Simulation summary

Task: estimate the optB88-vdW result for a neutral F interstitial in Hf4TaSe10 (space group P-3m1) (45-atom cell).
Answer: density of electronic states g(E) within roughly 0.4 eV on either side of the Fermi level 0.239 states/eV per atom

Task: estimate the DFT-HSE06 result for the Ta<sub>Zr</sub> defect in ZrIr<sub>2</sub> (space group I4<sub>1</sub>/amd, No. 141) (1 out of 8).
Answer: density of electronic states g(E) within roughly 0.4 eV on either side of the Fermi level 0.401 states/eV per atom

Q: What does DFT-HSE06 give for the neutral Va<sub>Ba</sub> defect in Ba<sub>2</sub>GeTe<sub>5</sub> (space group Cm, No. 8) (32-atom host supercell)?
A: The density of electronic states g(E) within roughly 0.4 eV on either side of the Fermi level is 0.271 states/eV per atom.

Q: What does DFT-HSE06 give for PtAg (space group Pmmn, No. 59)?
A: The density of electronic states g(E) within roughly 0.4 eV on either side of the Fermi level is 0.328 states/eV per atom.

Task: estimate the DFT-r2SCAN result for Zr substituting for Ti in HfTi2B4 (space group Immm) (1 in 10).
Answer: density of electronic states g(E) within roughly 0.4 eV on either side of the Fermi level 0.345 states/eV per atom

Q: What does MS1 give for PtTe2 (space group Pnma)?
A: The density of electronic states g(E) within roughly 0.4 eV on either side of the Fermi level is 0.394 states/eV per atom.

Task: estimate the DFT (LDA) result for Cr6AlP (space group Pm-3).
Answer: density of electronic states g(E) within roughly 0.4 eV on either side of the Fermi level 0.691 states/eV per atom

Task: estimate the rMS-RPBEl result for YRuSi (space group P4/nmm, No. 129).
Answer: density of electronic states g(E) within roughly 0.4 eV on either side of the Fermi level 0.600 states/eV per atom

Q: What does DFT-HSE06 give for a substitutional vanadium atom in hexagonal close-packed Ru (V doping level: 6.25%)?
A: The density of electronic states g(E) within roughly 0.4 eV on either side of the Fermi level is 0.605 states/eV per atom.

Q: What does r2SCAN+D3(BJ) give for Nb4B2SnS (space group P-6m2) (remark: doubtful: the average over energy may be far from the value at the Fermi level itself, and can even change the other way)?
A: The density of electronic states g(E) within roughly 0.4 eV on either side of the Fermi level is 0.376 states/eV per atom.

Q: What does DFT-PBEsol give for a neutral La-on-Al antisite in La3AuAl3Si2 (space group P31m) (27-atom cell)?
A: The density of electronic states g(E) within roughly 0.4 eV on either side of the Fermi level is 0.547 states/eV per atom.

Task: estimate the DFT-r2SCAN result for the B<sub>N</sub> defect in Hf<sub>4</sub>CN (space group I4<sub>1</sub>md, No. 109) (1 out of 6).
Answer: density of electronic states g(E) within roughly 0.4 eV on either side of the Fermi level 0.455 states/eV per atom

Q: What does DFT-PBEsol give for ordered Sc<sub>2</sub>Te<sub>0.75</sub>S<sub>0.25</sub> (space group I4mm, No. 107)?
A: The density of electronic states g(E) within roughly 0.4 eV on either side of the Fermi level is 0.955 states/eV per atom.

Q: What does TM give for Si<sub>4</sub>CGe<sub>3</sub> (space group Pmm2, No. 25)?
A: The density of electronic states g(E) within roughly 0.4 eV on either side of the Fermi level is 0.089 states/eV per atom.

Task: estimate the DFT-r2SCAN result for Hf<sub>3</sub>STe<sub>5</sub> (space group P3m1, No. 156).
Answer: density of electronic states g(E) within roughly 0.4 eV on either side of the Fermi level 0.170 states/eV per atom

Q: What does TM give for the Be<sub>Ge</sub> defect in A15-type V<sub>3</sub>Ge (1 out of 8)?
A: The density of electronic states g(E) within roughly 0.4 eV on either side of the Fermi level is 1.286 states/eV per atom.

Q: What does DFT-r2SCAN give for the neutral Va<sub>Ti</sub> defect (site 5 of 5) in Ti<sub>7</sub>WCu<sub>8</sub> (space group Amm2, No. 38) (32-atom host supercell)?
A: The density of electronic states g(E) within roughly 0.4 eV on either side of the Fermi level is 0.590 states/eV per atom.

Q: What does DFT-r2SCAN give for the Sn<sub>Ga</sub> defect (site 2 of 3) in ordered In<sub>1.5</sub>Ga<sub>1.5</sub>N<sub>2</sub>As (space group P3m1, No. 156) (1 out of 9)?
A: The density of electronic states g(E) within roughly 0.4 eV on either side of the Fermi level is 0.161 states/eV per atom.

Task: estimate the DFT-HSE06 result for the Ta<sub>Ca</sub> defect (11-fold site) in Ca<sub>2</sub>AuGe<sub>2</sub> (space group C2/m, No. 12) (1 out of 12).
Answer: density of electronic states g(E) within roughly 0.4 eV on either side of the Fermi level 0.222 states/eV per atom

Q: What does DFT-PBEsol give for Sb substituting for As (site 2 of 3) in Sr2MnCu3As4 (space group P-4m2) (1 in 16) (remark: not the ground state)?
A: The density of electronic states g(E) within roughly 0.4 eV on either side of the Fermi level is 0.356 states/eV per atom, the spin polarization ratio near the Fermi energy is -20.19 %, the net magnetic moment of the simulation cell (spin only) is 17.65 μB and the maximum site-projected spin moment is 3.716 μB.

Q: What does PBEsol+SOC give for the In<sub>Al</sub> defect in WFe<sub>2</sub>Al (space group P4/mmm, No. 123) (1 out of 8)?
A: The density of electronic states g(E) within roughly 0.4 eV on either side of the Fermi level is 0.886 states/eV per atom, the net magnetic moment of the simulation cell (spin only) is 7.69 μB, the maximum site-projected spin moment is 0.632 μB and the largest orbital moment magnitude on any atom is 0.034 μB.

Task: estimate the DFT (LDA) result for the Au<sub>Ru</sub> defect in RuN<sub>2</sub> (space group Pnnm, No. 58) (1 out of 8).
Answer: density of electronic states g(E) within roughly 0.4 eV on either side of the Fermi level 0.403 states/eV per atom

Q: What does DFT-HSE06 give for YRhPt2 (space group P4/mmm)?
A: The density of electronic states g(E) within roughly 0.4 eV on either side of the Fermi level is 0.679 states/eV per atom.

Q: What does DFT (LDA) give for the Se<sub>Ni</sub> defect (site 2 of 2) in La<sub>4</sub>Ni<sub>3</sub>O<sub>8</sub> (space group I4/mmm, No. 139) (1 out of 6)?
A: The density of electronic states g(E) within roughly 0.4 eV on either side of the Fermi level is 0.357 states/eV per atom, the net magnetic moment of the simulation cell (spin only) is 1.899 μB and the maximum site-projected spin moment is 0.445 μB.

Q: What does DFT-HSE06 give for the Ag<sub>V</sub> defect in D022 VAl<sub>3</sub> (space group I4/mmm, No. 139) (1 out of 9)?
A: The density of electronic states g(E) within roughly 0.4 eV on either side of the Fermi level is 0.158 states/eV per atom.

Task: estimate the HISS result for CaAgPb<sub>2</sub> (space group P4/nmm, No. 129).
Answer: density of electronic states g(E) within roughly 0.4 eV on either side of the Fermi level 0.377 states/eV per atom

Q: What does DFT-PBEsol give for the Hg<sub>Al</sub> defect (site 2 of 5) in NbWAl<sub>10</sub> (space group P312, No. 149) (1 out of 40)?
A: The density of electronic states g(E) within roughly 0.4 eV on either side of the Fermi level is 0.411 states/eV per atom.

Task: estimate the DFT (LDA) result for the neutral Zr<sub>Ca</sub> defect in Ca<sub>2</sub>ZrPd<sub>9</sub> (space group P4/mmm, No. 123) (24-atom host supercell).
Answer: density of electronic states g(E) within roughly 0.4 eV on either side of the Fermi level 0.645 states/eV per atom

Q: What does HSE03 give for the Cu<sub>Zn</sub> defect in Sc<sub>2</sub>RuZn<sub>4</sub> (space group P4/nmm, No. 129) (1 out of 16)?
A: The density of electronic states g(E) within roughly 0.4 eV on either side of the Fermi level is 0.313 states/eV per atom.

Q: What does vdW-DF3-opt2 give for the Pb<sub>In</sub> defect (12-fold site) in Ca<sub>3</sub>In<sub>4</sub>Ge<sub>2</sub> (space group P31m, No. 157) (1 out of 12)?
A: The density of electronic states g(E) within roughly 0.4 eV on either side of the Fermi level is 0.382 states/eV per atom.

Task: estimate the SCAN+rVV10 result for the Si<sub>Ga</sub> defect in Ni<sub>3</sub>Zn<sub>3</sub>Ga (space group R-3m, No. 166) (1 out of 4).
Answer: density of electronic states g(E) within roughly 0.4 eV on either side of the Fermi level 0.440 states/eV per atom

Task: estimate the r2SCAN+D3(BJ) result for PdSn2 (space group Fm-3m) (remark: doubtful).
Answer: density of electronic states g(E) within roughly 0.4 eV on either side of the Fermi level 0.326 states/eV per atom